crystal  space group  system  method  result
Mg2LuTaO6  R3  -  PBEsol  lowest zone-center optical phonon frequency (negative if imaginary) 141.2 1/cm; average high-frequency dielectric constant 4.216; polarization-averaged long-wavelength refractive index 2.053; birefringence (n<sub>e</sub> − n<sub>o</sub>) -0.029
Sr<sub>2</sub>Ca<sub>2</sub>Sb<sub>2</sub>Te  No. 139  -  PBEsol  calculated band gap 0.49 eV
Ta<sub>3</sub>PdAu<sub>2</sub>  No. 123  -  MACE-MPA-0 (machine-learned potential)  B<sub>0</sub> 213 GPa
PbGeGa<sub>2</sub>F<sub>10</sub>  No. 5  -  DSH  calculated E<sub>g</sub> (direct) 7.381 eV
Cs<sub>2</sub>TaBr<sub>6</sub>  No. 164  -  PBEsol  atomic volume 33.4 Å³ per atom
Co<sub>2</sub>Pt<sub>2</sub>Ni<sub>3</sub>Al<sub>7</sub>  No. 123  under biaxial strain of -2% in the (001) plane  HSE06  atomic volume 12.1 Å³ per atom
HfPt<sub>2</sub>Se<sub>4</sub>Te<sub>2</sub>  No. 8  (001)-plane biaxial strain: +2%, cell clamped out of plane  rev-vdW-DF2  calculated band gap 0.00 eV
C<sub>13</sub>H<sub>9</sub>BrN<sub>2</sub>O<sub>2</sub>Te  No. 14  -  HSE06+D3  electron band mass 4.22 m_0